## vacuum-separated HfO2 (001) slab containing 4 cation planes and constructed from the non-centrosymmetric orthorhombic structure (space group Pca2_1), polar axis: c, supercell: 1×2, negative-to-positive face transfer: 1 O²⁻ per 52 Å²
one-shot HSE06 on r2SCAN+rVV10 orbitals and geometries results
remark: not checked against measurements
total energy of the corresponding bulk phase relative to the bulk m-phase (P21/c): 71.9 meV per cation